First-principles data

GGA-PBEsol run on ordered W1.5Mo0.5Co (Fmm2, #42) finished: bulk modulus K = 314 GPa